Calculated properties

Crystal, Space group, Theory, Spin polarization near the Fermi level [%], Highest spin magnetic moment among all atomic sites [Bohr magnetons]
V3S4Se2, P-3m1, PBE+D3(BJ), 0.30, 0.407